Calculated properties

Crystal & Case & Theory & Remark & C_Q(¹⁷O) [MHz] \\
\hline
low-density amorphous InGaZnO4 (4.75 g/cm³) & O atom (bonded to 1 In and 2 Ga at 1.82 to 2.23 Å), defect-free, quenched sample 8 & LAK on r2SCAN geometries & such values missed their lab check; a learned potential made the glass & 4.75 \\